Calculated properties

PtZrO4 [P-42_1m, No. 113]
functional: r²SCAN
formation enthalpy: -2.10 eV per atom

BeCoAlO4 [P4_122, No. 91]
functional: r2SCAN, Reuss's bound at 300 K
r2SCAN Reuss-averaged bulk modulus at 300 K: 226.5 GPa

Mg12TeS11 [P2_1/m, No. 11], H(i) center
functional: the study of a defect (r2SCAN, against HSE06's band edges)
energy of formation of the defect with the Fermi energy at the gap centre, in the growth limit that favours it: 2.38 eV

RhPt2 [Cmcm]
functional: r2SCAN+rVV10
shear modulus G: 99 GPa
Young's modulus E: 263 GPa

Sr15CaCu32O32 [P-4m2, No. 115]
functional: B3LYP
volumetric mass density: 5.27 g/cm^3

K3B6O10Br [R3m, No. 160]
functional: r²SCAN
K0: 58 GPa

NaIr2Si2 [I4/mmm], (100) surface, slab: large
functional: r²SCAN
ΔE_CO* (r2SCAN): -2.41 eV

Tb6Mg23 [Fm-3m]
functional: BEEF-vdW
mean atomic volume: 25.1 Å^3/atom

Dy2O3 [P-3m1]
functional: r²SCAN
shear modulus G: 54.5 GPa
Young's modulus E: 147 GPa
experimental value: Dy2O3 (Ia-3): Young's modulus = 160 GPa (ceramic); Dy2O3 (Mn2O3 type, Ia-3): shear modulus = 64.4 GPa (polycrystal, 298 K, resonance)

thallium hexafluoroantimonate (TlSbF6) [R-3, No. 148], (3-2-12) surface
functional: r2SCAN+rVV10
E_surf: 0.26 J/m2

ordered Mg0.5Zn0.5O [Cmmm, No. 65]
functional: SCAN
net magnetization: 0.00 μB per atom

SrYZr8C3N7 [P2/m]
functional: GGA-PBEsol
shear modulus G: 162 GPa
Young's modulus E: 393 GPa